Compound; Method; E(⁴T_2) of Cr³⁺ [eV]; Cr³⁺ ⁴T1(F) band energy [eV]
wolframite-type TaScO4; NEVPT2; 1.768; 2.78